At the r²SCAN level, VO(PO4) [P4/n] shows a bulk modulus of 45 GPa.

At the HSEsol level, Mg8Te7S [#215] shows a calculated band gap of 3.01 eV.